gaseous SbH2Cl, name: chlorodihydridoantimony by binary-encounter-Bethe (BEB) theory on Hartree-Fock orbitals with an ωB97M-V threshold (remark: not checked against measurements) -> peak electron-impact TICS 8.53 Å², E(σ_max) for electron-impact ionization 60 eV
gaseous HCNH, name: iminomethyl radical by CCSD(T)//ωB97X-D3(BJ) (remark: not checked against measurements) -> IE_v 8.55 eV, VDE of the anion 0.77 eV
InGaZnO4 in a low-density amorphous state at 5.53 g/cm³, O atom (bonded to 2 Ga and 1 Zn; 3.81 Å from the defect) at an O vacancy (charge +2; the missing O was bonded to 1 In and 3 Zn; nearest metals Zn at 2.1 Å, In at 2.2 Å, Zn at 2.7 Å, Zn at 2.8 Å and Ga at 3.3 Å) by LAK on r2SCAN geometries (remark: such values missed their lab check; a learned potential made the glass) -> ¹⁷O quadrupolar coupling constant C_Q 4.83 MHz
GaMe3 adsorbed on hydroxylated α-Al2O3(0001), with 15.3 bridging OH per nm², coverage 0.73 per nm², intact by r2SCAN+rVV10 -> net Bader charge of the adsorbate -0.05 e, VL shift upon adsorption 0.51 eV
amorphous HfO2 surface with an OH density of 6.7 nm⁻², reaction O-H* + Ru(tmm)(CO)3 → O-Ru(CO)3(tmm·H)* (Ru(tmm)(CO)3 = tricarbonyl(trimethylenemethane)ruthenium), in-plane cell area 1.19 nm² by optB88-vdW//r2SCAN+rVV10 (remark: r2SCAN+rVV10 missed its lab check on barriers; one patch of a glass that a learned potential made) -> reaction barrier from the adsorbed state 1.20 eV, E_TS − E(separated reactants) 0.26 eV
amorphous SiO2 with 4.1 OH per nm², reaction [C2H5O]* + MoCl5 → Cl* + [C2H5O]MoCl4 at a full inhibitor layer of ethanol (bound by EtOH + OH* → C2H5O* + H2O; 3.4 per nm²), less one molecule per cell,, 1.45 nm² cell by r2SCAN+rVV10 (remark: one patch of a glass that a learned potential made; the slab has a lower form) -> Bader net atomic charge of the reacting Si at the saddle point 3.30 e, Bader net atomic charge of the reacting O at the saddle point -1.25 e, Bader net atomic charge of the reacting Mo at the saddle point 2.18 e, Bader net atomic charge of the reacting Cl at the saddle point -0.60 e
4-atom Ru cluster on the Ru(0001) surface, no reaction with the surface by DFT-PBEsol (remark: the same calculation in r2SCAN+rVV10 missed its lab check; a larger cell may hold a lower, longer shape) -> energy of the heaped or upright form less the flat-lying form 1.63 eV
BN (F-43m), O_N defect, [defect] = 1×10²⁰ cm⁻³, q = +1, ignoring scattering from mobile carriers by PBEsol (partly with r2SCAN force constants) + T-matrix and Boltzmann transport (remark: the same calculation in r2SCAN missed its lab check on dopants that give free carriers; the defect's scattering is probably a little low) -> κ_L (300 K, defect IFC perturbation only) 721 W/(m·K)
gas-phase reaction GeF4 + NH3 → GeF3(NH2) + HF by transition-state theory on CCSD(T)//PBE0-D3(BJ) (remark: not checked against measurements; the barrier from the reactants' complex may be much higher) -> log10 of the pseudo-first-order rate coefficient (s⁻¹) at 200 °C under 100 Pa of the co-reactant -2.2, log10 of the pseudo-first-order rate coefficient (s⁻¹) at 300 °C under 100 Pa of the co-reactant -1.2, log10 of the pseudo-first-order rate coefficient (s⁻¹) at 400 °C under 100 Pa of the co-reactant -0.6
R3m InGaZnO4 with Zr substituted for 4% of the Ga atoms (4.9×10²⁰ cm⁻³), host crystal with unmixed Ga and Zn layers at its undoped r2SCAN lattice constants, regularly spaced neutral dopants, without spin-orbit effects by TASK on r2SCAN geometries (remark: not checked against measurements) -> mean energy of the second-lowest Zr d level in the conduction band (above the valence band edge) 5.68 eV, bottom of the second-lowest Zr d level in the conduction band (above the valence band edge) 5.65 eV, top of the second-lowest Zr d level in the conduction band (above the valence band edge) 5.72 eV, filling of the second-lowest Zr d level in the conduction band 0.0 %, share on Zr of the second-lowest Zr d level in the conduction band 54 %
Ti(N(CH3)2)3Cp adsorbed on Si-terminated TiSi(210) (axes b < c < a) by detailed balance with unit sticking on r2SCAN+rVV10//rev-vdW-DF2 (remark: the same calculation in rev-vdW-DF2 missed its lab check on binding energies) -> log10(k_des/s⁻¹) at 200 °C 6.5, log10(k_des/s⁻¹) at 300 °C 8.7, log10(k_des/s⁻¹) at 400 °C 10.3
α-GaN, V_Ga-H_i associate, charge state -1, total spin 1/2, approximate point group C1 by DD-PBE0 on HSE06 geometries -> total spin population on the Ga atoms -0.01 electrons, total spin population on the H atoms 0.00 electrons, total spin population on the N atoms 1.00 electrons
amorphous Ga2O3, Ga atom (bonded to 6 O; to 5 O without the defect; 3.56 Å from the defect) at interstitial H (charge -1; as a hydroxyl; nearest metals Ga at 2.4 Å, Ga at 2.4 Å, Ga at 2.8 Å, Ga at 3.2 Å and Ga at 3.4 Å) by DFT-r2SCAN (remark: not checked against measurements; a learned potential made the glass; metals trap two of the electrons, and in HSE06 such forms are almost never as stable as charge +1; includes a lasting rearrangement of the glass; without the cell's charged background, about 0.2 eV higher per unit of positive charge; with the core hole its sign may differ) -> initial-state gallium 1s core-electron binding energy minus its mean value in the film without defects -0.22 eV, change in the atom's initial-state Ga 1s binding energy on introducing the defect -0.52 eV
a-Ga-Zn-O (cation ratio Ga:Zn = 1:1), Ga atom (neighbours O at 1.87, 1.91, 1.92, 2.01 and 2.06 Å; nearest metal Ga at 3.11 Å; 3.82 Å from the defect) at interstitial H (charge 0; as H on metal; nearest metals Zn at 1.8 Å, Ga at 2.6 Å, Ga at 2.7 Å, Ga at 2.8 Å and Ga at 2.9 Å) by DFT-r2SCAN (remark: a learned potential made the glass; this method's Ga and In couplings were 30 to 70% too small in two measured radicals; the isotropic part lacks core polarization; this form is never the stable one in HSE06) -> a_iso for ⁶⁹Ga -15.9 MHz, ⁶⁹Ga hyperfine tensor principal component with the smallest absolute value -14.8 MHz, ⁶⁹Ga hyperfine coupling A_yy (intermediate-magnitude principal value) -16.4 MHz, principal ⁶⁹Ga HFCC (largest in magnitude) -16.5 MHz
gaseous BMe(NEt2), name: (diethylamido)(methyl)boron by B2GP-PLYP-D3(BJ)//ωB97X-D3(BJ) (remark: not checked against measurements) -> IE_v 6.77 eV, adiabatic ionization energy 5.36 eV
reaction NH3* + O* → NH2* + OH* on the Al/Ir-terminated IrAl(110) surface by RPBE//rev-vdW-DF2 (remark: the saddle has no imaginary mode on a rigid slab) -> activation energy relative to the separately adsorbed reactants 0.92 eV
Ge–O hydrolysis (cluster: Ge(OH)2F-OGe(OH)3, model for: GeO2, reagent and solvent: water), model with 3 extra explicit waters, reacting associatively in pure water by LC-ωPBE-D3(BJ)/SMD//B3LYP-D4 (remark: this method missed its lab check) -> free energy of the Ge–O bond-breaking transition state TS4 relative to the isolated reactants at 25 °C 23.0 kJ mol⁻¹, relative free energy of the product complex (PC) at 25 °C, with the sum of the isolated reactants set to zero 11.5 kJ mol⁻¹
silicon-alloyed rutile TiO2 containing 1 Si in place of Ti per 8 formula units, pseudomorphic (110) layer, equibiaxial strain +2%, crystal symmetry C2 by DD-PBE0 on r2SCAN+rVV10 geometries (remark: not checked against measurements; for one orientation of the dopants) -> computed bandgap energy 3.1 eV
regular Si-O bond near the interface of SiO2 on Si(001), 0.7 Å into the amorphous SiO2 from interface 1, total charge 0, reaction: among the atoms of Si-O + H2, a step that breaks H-H and forms Si-H and O-H by RPBE (remark: one path at one site in one model; not checked against measurements) -> reaction energy (negative = exothermic) 1.40 eV
Cu (Fm-3m), isolated [100] nanowire with a diameter of 1.68 nm, made, periodic cell containing 69 atoms by RPBE on rescaled r2SCAN geometries (remark: not checked against measurements) -> formation energy per atom relative to the parent bulk crystal at 0 K 0.240 eV atom⁻¹, excess energy normalized by the nominal surface area at 0 K 1.34 J m⁻²
non-crystalline In–Ga–Zn oxide with [In]:[Ga]:[Zn] = 10:1:1, O atom (bonded to 3 In and 1 Ga; 2.52 Å from the defect) at interstitial H (charge -1; as a hydroxyl; nearest metals In at 2.6 Å, Ga at 2.7 Å, In at 2.7 Å, In at 2.7 Å and In at 2.8 Å) by HSE06 on r2SCAN geometries (remark: such values missed their lab check; a learned potential made the glass; it may ionize in a larger cell; metals trap two of the electrons, and in HSE06 such forms are almost never as stable as charge +1) -> ¹⁷O quadrupolar coupling constant C_Q 2.41 MHz
gaseous NiHF, name: fluorohydridonickel by ωB97M-V//ωB97X-D3(BJ) -> anion relaxation energy (E_relaxed − E_neutral geometry) -0.13 eV
non-crystalline In–Ga–Zn oxide with [In]:[Ga]:[Zn] = 2:2:1, O atom (bonded to 1 In and 2 Ga at 1.90 to 2.06 Å), defect-free, melt-quenched sample 3 by r2SCAN with semicore states (remark: such values missed their lab check; a learned potential made the glass) -> ¹⁷O quadrupolar coupling constant C_Q 5.61 MHz
gas-phase protolysis RuCp2 + CH3OH → Ru(CH3O)Cp + CpH by transition-state theory with Eckart tunneling on PW6B95-D3(BJ)//ωB97X-D3(BJ) (remark: the same calculation in ωB97M-V missed its lab check on rates) -> log10 k at 100 °C (high-pressure limit, k in cm³ molecule⁻¹ s⁻¹) -42.6, log10 k at 200 °C (high-pressure limit, k in cm³ molecule⁻¹ s⁻¹) -36.3, log10 k at 300 °C (high-pressure limit, k in cm³ molecule⁻¹ s⁻¹) -32.2, log10 k at 400 °C (high-pressure limit, k in cm³ molecule⁻¹ s⁻¹) -29.4
SnHCl2⁻ formation by electron attachment to gas-phase SnH2Cl2 with loss of a neutral hydrogen atom by B2GP-PLYP-D3(BJ)//ωB97X-D3(BJ) (remark: not checked against measurements) -> thermochemical threshold at 0 K -0.32 eV
diamond cubic Si, Be_Si defect, most stable configuration of each charge state by DFT-r2SCAN (remark: the spin is unsure) -> algebraically smallest eigenvalue of P_ij, the elastic dipole tensor, in the 0 charge state (positive if the crystal expands) -6.2 eV, middle principal value of the elastic dipole tensor P_ij at q = 0 (positive = expands the crystal) -6.2 eV, highest principal component of the elastic dipole tensor, P_max (charge state 0, positive for expansion of the host) 1.3 eV
bare W(110) surface, reaction [C5HF6O2]* + Mo(CO)6 → [C5HF6O2]Mo(CO)5* + CO at a full inhibitor layer of hexafluoroacetylacetone (enol) (bound by Hhfac → C5HO2F6* + ½ H2; 2.0 per nm²), in-plane cell area 1.48 nm² by optB88-vdW//r2SCAN+rVV10 (remark: not checked against measurements; the top may be a constrained point on the way into the layer) -> E_TS − E(separated reactants) 0.35 eV
Hf0.5Zr0.5O2 (polar orthorhombic Pca2₁) doped with Sc on 6.25% of the cation sublattice and charge-balanced by vacancies on 1.56% of O sites, Hf15Zr15Sc2O63 SQS (one configuration), (001) film strained biaxially by +1%, collective polarization reversal, anions crossing the cation planes, Pbcm-mediated by DFT (LDA) (remark: the same calculation in r2SCAN+rVV10 missed its lab check; real films switch at far lower fields) -> forward intrinsic coercive field (maximum-slope estimate from the switching path) 17.2 MV/cm, intrinsic E_c from the steepest slope of the path (backward) 16.9 MV/cm
zinc-blende GaAs (F-43m), Cu on Ga's site, in its lowest form at each charge by DFT-HSE06 (remark: a charge isn't stable at this strain) -> formation energy shift for q = 0 under +2% in-plane biaxial strain on (001), energetically preferred orientation -30 meV
aqueous [Ge(C4H4O6)(OH)2(H2O)], trigonal bipyramidal, singlet, ligand bound by 1 alcohol O and 1 carboxyl O, protonated at alcohol O and carboxyl O; ligand, in any protonation state: L-tartrate by ωB97M-V/SMD//B3LYP-D4 with 12 explicit outer waters -> total IAO charge of the explicit outer hydration shell 0.10 e
cyclo[C(CH2CH3)(SiH3)CHCHCHCH] adsorbed on Ni/Si-terminated NiSi(010) (axes b < a < c) by rev-vdW-DF2 -> shortest adsorbate-to-substrate Si–Ni bond distance 2.30 Å, shortest adsorbate-to-substrate H–Ni bond distance 1.58 Å, shortest adsorbate-to-substrate C–Si bond distance 1.93 Å, shortest adsorbate-to-substrate C–Ni bond distance 2.14 Å, longest C–C bond in the adsorbed species 1.56 Å, d_C–Si of the adsorbed species 1.92 Å
Au (Fm-3m), H_i defect, most stable position, H coordination: 4 Au by DFT-r2SCAN -> closest H-Au contact 1.90 Å, distance from H to the nearest ideal Au lattice site 1.79 Å